GaN, Cr at the Ga position, defect charge +1, total spin 1, approximate point group C3v / DD-PBE0 on HSE06 geometries / N↑ − N↓ summed over all Cr atoms 1.97 electrons / N↑ − N↓ summed over all Ga atoms 0.09 electrons / N↑ − N↓ summed over all N atoms -0.06 electrons